[DFT (r2SCAN)] Zr (101̄1) surface (space group P6₃/mmc), 17.3 Å slab, relaxed in the 1×1 cell, cut between atomic planes 2.06 Å apart, for the Zr atom 0.37 Å below the outermost atom (remark: r2SCAN probably overstates the clean faces' magnetism): vertical shift from the bulk lattice site (positive towards the vacuum) = -0.07 Å, in-plane shift Δr∥ from the bulk lattice site = 0.11 Å, minimum Zr-Zr distance = 3.13 Å, atomic magnetic moment = 0.18 μ_B
[DFT (r2SCAN)] VAl₃ (1 0 0) surface (space group I4/mmm), D022 structure, 16.8 Å slab, relaxed in the 1×1 cell, cut between atomic planes 1.87 Å apart, with V and Al outermost on both sides, for the Al atom 0.11 Å below the outermost atom (remark: r2SCAN probably overstates the clean faces' magnetism): vertical shift from the bulk lattice site (positive towards the vacuum) = -0.02 Å, in-plane shift Δr∥ from the bulk lattice site = 0.00 Å, net Bader charge = 0.02 e, minimum Al-V distance = 2.639 Å, atomic magnetic moment = 0.04 μ_B
[DFT (r2SCAN)] GaN (1 1 0) surface (space group F4̄3m), 19.1 Å slab, relaxed in the 1×1 cell, cut between atomic planes 1.59 Å apart, with Ga and N outermost on both sides, for the N atom 1.60 Å below the outermost atom: vertical shift from the bulk lattice site (positive towards the vacuum) = 0.00 Å, in-plane shift Δr∥ from the bulk lattice site = 0.01 Å, net Bader charge = -1.60 e, minimum N-Ga distance = 1.934 Å
[DFT (r2SCAN)] Cu₃Pd (1 0 0) surface (space group Pm3̄m), L12 structure, 18.4 Å slab, relaxed in the 1×1 cell, cut between atomic planes 1.84 Å apart, with Cu outermost on one side and Cu and Pd on the other, on the side cut with Cu outermost, for the outermost Cu atom: vertical shift from the bulk lattice site (positive towards the vacuum) = -0.03 Å, in-plane shift Δr∥ from the bulk lattice site = 0.00 Å, net Bader charge = 0.05 e, minimum Cu-Pd distance = 2.556 Å